DFT results

r2SCAN gives the (310) surface plane of B2 RuAl a surface energy of 2.7 J/m2.